Simulation summary

amorphous SiO2 with 4.1 OH/nm², reaction O-[C3H9Si]* + WCl5 → O-WCl4* + [C3H9Si]Cl at a full inhibitor layer of (dimethylamino)trimethylsilane (bound by SiMe3(NMe2) + H* → SiC3H9* + C2H7N; 2.8 per nm²), 1.45 nm² surface unit cell by optB88-vdW//r2SCAN+rVV10 (remark: not checked against measurements; one patch of a glass that a learned potential made; the slab has a lower form) -> transition-state energy referenced to the reactants at infinite separation 1.14 eV, activation barrier relative to the adsorbed state 1.87 eV, ΔE_rxn (separated reactants → adsorbed products) 0.37 eV, reaction energy from the separated reactants to the separated products 0.11 eV